Within HSE06, Al on La's site next to Ge on La's site in hexagonal La2O3 in P-3m1 (in its lowest form at each charge) (remark: depends on the cell's size; an unsure charge correction; its two charges lie on unlike sites or axes; not checked against measurements) is found to have a pressure coefficient of ε(-1/-3) − E_V of 60 meV/GPa and a pressure coefficient of the depth of the (-1/-3) charge transition level below the conduction band edge of -55 meV/GPa.
Within HSEsol, a F atom occupying an O lattice site paired with a Sr atom occupying a La lattice site (FO–SrLa) in rhombohedral AlLaO₃ in R3̄c (lowest formation energy configuration for each q) (remark: rough, as the host's stress is far from linear; depends on the cell's size; not checked against measurements) is found to have a pressure coefficient of ε(+1/0) − E_V of -3 meV/GPa and a pressure coefficient of the depth of the (+1/0) charge transition level below the conduction band edge of -8 meV/GPa.